Calculated properties

r²SCAN+rVV10 with HSE06 band edges gives a substitutional P impurity at the Mo site in 2H-moly disulfide (P6_3/mmc, #194) (optimal growth conditions for forming the defect) a formation energy with Fermi level at valence band top (charge +1) of 3.13 eV, a formation energy with Fermi level at valence band top (charge 0) of 3.07 eV, a formation energy with Fermi level at valence band top (charge -1) of 3.54 eV, a formation energy with Fermi level at valence band top (charge -2) of 5.06 eV and a formation energy with Fermi level at valence band top (charge -3) of 7.09 eV.
DD-RSH-CAM predicts that a Ta-on-Li antisite in monoclinic Li5TaO5 (C2/m, #12) (4i site at (0.29, 0, 0.15)) (remark: further charges may be stable) has a transition level above valence band (0/-1) of 6.16 eV and a transition level below conduction band (0/-1) of 1.14 eV.
r2SCAN gives a random alloy of Cu2CdSiSe1.5S2.5 (Pmn21) a mixing energy of 6.5 meV/atom, an interaction parameter of 0.055 eV per shared site, a density of 4.77 g/cm³ and a volume above Vegard's law of -0.1 %.
HSE06 predicts that a vacancy on the Cd sublattice in cubic Cd3ZnTe4 (P-43m, #215) has a transition level above valence band (+2/0) of 0.14 eV, a transition level below conduction band (+2/0) of 1.57 eV, a transition level above valence band (0/-2) of 0.55 eV and a transition level below conduction band (0/-2) of 1.16 eV.
DD-RSH-CAM gives an interstitial H atom in orthorhombic yttrium oxytungstate (P2_12_12_1, #19) a transition level above valence band (+1/0) of 4.52 eV, a transition level below conduction band (+1/0) of 1.72 eV, a transition level above valence band (0/-1) of 5.94 eV and a transition level below conduction band (0/-1) of 0.30 eV.
HSE06 predicts that a Te interstitial in cubic Cd7ZnTe8 (F-43m, #216) has a transition level above valence band (+1/0) of 0.30 eV and a transition level below conduction band (+1/0) of 1.30 eV.
r2SCAN predicts that a neutral vacancy on the O sublattice in hexagonal BaGeTeO6 (P-6c2, #188) (O-rich conditions) has a defect formation energy of 2.95 eV.
HSE06 predicts that the (01-11) facet of trigonal potassium hexafluoroiridate(IV) (P-3m1, #164) (outermost layer 2 F, subsurface F, from the bulk band edges) has an ionization energy of 7.69 eV.
HSE06 gives a random solid solution of Cu2ZnSiSe0.417S3.583 (Pmn2_1, #31) a calculated band gap of 2.56 eV.
r²SCAN+rVV10 gives a small hole polaron in antifluorite dipotassium telluride a trapping energy of 0.30 eV, a level above valence band of 0.71 eV, a distortion energy of 0.41 eV and a hopping barrier of 0.06 eV.
r²SCAN with HSE06 band edges gives a substitutional Ge impurity at the In site in rhombohedral IGZO (R3m, #160) (optimal growth conditions for forming the defect) a formation energy with Fermi level in mid gap of -0.68 eV.
r2SCAN predicts that the rhombohedral LiCa3OsO6 (01-12) surface (R-3c, #167) (outermost layer half a layer of LiCa, subsurface O) has a moment within spheres of topmost atoms (Os) of 1.26 μB.
r²SCAN+rVV10 with HSE06 band edges gives a Ti-on-Sn antisite in ilmenite-type TiSnO3 (R-3, #148) (remark: further charges may be stable) a unpaired electrons (charge +2) of 0.00 and a unpaired electrons (charge +1) of 1.
r²SCAN with HSE06 band edges predicts that C on O's site in ZnRh2O4 (Fd-3m) (in the growth that favours it most) has a formation energy with Fermi level at valence band top (charge -2) of 8.13 eV.
r²SCAN with HSE06 band edges predicts that interstitial H in In2Si2O7 (C2/m) (in the growth that favours it most) has a formation energy with Fermi level in mid gap of 0.19 eV.
r2SCAN predicts that the (110) surface of Ir2AuZn3 (Cmmm) (ending in half a plane of Au over Zn) has a work function of 4.60 eV.
r²SCAN+rVV10 predicts that a random solid solution of W(S0.872O0.128)2 (R3m, #160) has an energy of formation of -1.04 eV/atom.
r²SCAN+rVV10 with HSE06 band edges predicts that an interstitial H atom in monoclinic As2Se2S (C2/m, #12) has a zero phonon line (hole capture at charge -1) of 0.58 eV and a relaxation energy (hole capture at charge -1) of 0.48 eV.
r2SCAN predicts that the rhombohedral Hf4TaC5 (10-110) surface (R-3m, #166) (outermost layer Hf4TaC5, subsurface Hf4TaC5) has a tensile surface stress averaged over directions of 3.3 N/m.
r2SCAN gives the (01-15) surface of AgCoS2 (R-3m) (ending in half a plane of Ag over S) a surface energy of 0.77 J/m2.
DD-RSH-CAM predicts that O vacancy in In7GeIrO8 (F-43m) (site 16e at 0.6 0.6 0.6) (remark: further charges may be stable) has a transition level above valence band (+2/0) of 1.54 eV and a transition level below conduction band (+2/0) of 0.06 eV.
HSE06 predicts that the (10-14) surface of MgZnTe2 (R3m) (ending in half a plane of MgZn over Te, from the bulk band edges) has an electron affinity of 4.02 eV.
r²SCAN+rVV10 with HSE06 band edges gives Li on Sr's site in rock-salt SrSe (Fm-3m) (in the growth that favours it most) (remark: further charges may be stable) a formation energy with Fermi level in mid gap of 0.38 eV.
HSE06 predicts that a substitutional K impurity at the Ba site in orthorhombic BaCuScTe2Se (Cmcm, #63) has a transition level above valence band (0/-1) of 0.01 eV and a transition level below conduction band (0/-1) of 1.00 eV.